At the PBEsol level, Mg1 O8 W2 Zn1 (P2) (ε_biax = -1% in the (001) plane) shows a computed smallest direct gap of 3.027 eV. At the PBE level, Al2 Ga1 N7 Sc4 (R3m) (at the lattice parameters of Sc4InAl2N7) shows a computed smallest direct gap of 1.648 eV. According to r²SCAN, As1 La1 Te1 (Pnma) (ε_biax = +3.6% in the (001) plane) (remark: doubtful: the gap is so narrow that the bands may be crossed or inverted) has a computed smallest direct gap of 0.066 eV. At the LDA level, Al2 B3 N5 (R3m) shows a computed smallest direct gap of 3.792 eV.